{"compound": "bare (010)-oriented β-Ga₂O₃ surface", "system": "surface Ga atom (bonded to 3 O, and to O of the adsorbate; 0.2 Å below the adsorbate-free surface's top heavy atom; one of 2 alike) beside intact adsorbed Mo(CO)6, surface coverage 0.73 nm⁻²", "method": "r2SCAN on r2SCAN+rVV10 geometries", "remark": "the surface is metastable, as it has a lower form", "ground-state QTAIM charge of Ga [e]": 1.89, "atoms-in-molecules (AIM) charge on Ga with the core vacancy present and its charge counted [e]": 2.28, "range of initial-state Ga 2p3/2 core-level shifts among like atoms (max − min) [eV]": 0.32}